LiNi<sub>4</sub>Sn<sub>4</sub>Ge in P3m1, #156 by DFT (r2SCAN) => electrical resistivity at 300 K 11.9 μΩ cm
Y<sub>2</sub>AsTe in R-3m, #166 by DFT (r2SCAN) => electrical resistivity at 300 K 25.4 μΩ cm
TiS in P6<sub>3</sub>/mmc, #194 by DFT (r2SCAN) => electrical resistivity at 300 K 50.8 μΩ cm
Ni<sub>3</sub>Zn<sub>5</sub> in P4/mmm, #123 by DFT (r2SCAN) => electrical resistivity at 300 K 7.0 μΩ cm